- hydroxylated monoclinic HfO2(001), with 7.6 bridging OH per nm², then modified (added HCl: 0.9 per nm²), recoil ejection of Cl from the surface, kick along the outward normal to the Cl atom, which has 1 Cl-Hf bond to the surface and is outermost, 1.06 nm² cell at 0 K: PBEsol on r2SCAN geometries (remark: not checked against measurements) single-point removal energy of neutral Cl with no geometry optimization 5.75 eV
- α-cristobalite SiO2(101) with 4.9 single silanols per nm², band of the O-H stretch of weakly hydrogen-bonded OH bonded to Si (the higher in wavenumber of 2 such; 3 modes per cell) at the reacting site before the step O-H* + HfI4 → O-HfI3* + HI, 1.6 nm² cell: GGA-PBEsol (remark: not checked against measurements; rough, from few k-points) IR band intensity per simulation cell (sum over both field directions parallel to the surface) 1200 km/mol
- amorphous ternary oxide containing indium and gallium in a mole ratio of 2 to 1, In atom (bonded to 6 O at 2.09 to 2.53 Å), defect-free, quenched sample 6: r2SCAN with semicore states (remark: such values missed their lab check, which had only other elements; a learned potential made the glass) ¹¹⁵In NQCC (C_Q) -233 MHz
- amorphous Al2O3 with 7.2 OH per nm², C atom (bonded to 2 H, N and C) of intact adsorbed EtNH2, coverage 0.90 per nm²: r2SCAN on r2SCAN+rVV10 geometries (remark: one small patch, and a learned potential made the glass; the surface is metastable, as it has a lower form) ground-state Bader charge of C 0.36 e, Q_Bader of C (final state, incl. core-hole charge) -0.76 e, extra electrons in the adsorbate's Bader volumes with the core hole relative to the ground state (overestimate of charge transfer) 0.09
- uncovered (110) face of tantalum, surface Ta atom (bonded to 10 Ta, and to Cl and Al of the adsorbate; 0.1 Å above the adsorbate-free surface's top heavy atom; one of 2 alike) beside the adsorbed product of the step AlCl3 → AlCl2* + Cl*, coverage 0.81 per nm²: r2SCAN ΔSCF on r2SCAN+rVV10 geometries (remark: its lab check passed, but had no case like this; the product may have lower forms) Ta 4f7/2 core-level binding energy relative to EF (calibrated against one experimental peak) 22.08 eV, tantalum 4f7/2 core-electron binding energy shift (ΔCEBE) from the same level in the substrate 0.51 eV, initial-state Ta 4f7/2 chemical shift referenced to the substrate signal 0.60 eV, ΔBE_final(Ta 4f7/2) vs. substrate peak -0.09 eV
- polar Pca2₁ Hf0.5Zr0.5O2 containing Ba on 3.12% of cation sites together with compensating O-site vacancies on 1.56% of O sites, (001) film at 0% biaxial strain, one quasi-random Zr16Hf15BaO63 cell, uniform polarization reversal with oxygen crossing the cation planes, through Pbcm: HSE06 on r2SCAN+rVV10 geometries calculated band gap (at the transition state) 5.07 eV
- fluorite calcium difluoride, La interstitial, in the lowest form on its migration path: r²SCAN (remark: not checked against measurements) relaxation volume in charge state +3 with the Fermi level at the valence band maximum 40.7 Å^3, relaxation volume at charge +3, Fermi level at the bottom of the conduction band 73.0 Å^3
- hydroxylated wurtzite ZnO(0001) surface with 5.6 OH per nm² in bridge sites, surface O atom (bonded to H and Zn, and to Al of the adsorbate; donating an H bond to O; 0.5 Å above the adsorbate-free surface's top heavy atom) beside the adsorbed product of the step O-H* + AlMe2(OiPr) → O-AlMe(OiPr)* + CH4, coverage 0.92 per nm²: r2SCAN+rVV10 (remark: the slab has an unscreened polarization field; the product may have lower forms) O–H bond length 0.98 Å, O–Zn bond length 2.00 Å, O–Al(ads) bond length 1.78 Å, length of the hydrogen bond donated to oxygen, measured between H and the acceptor 1.78 Å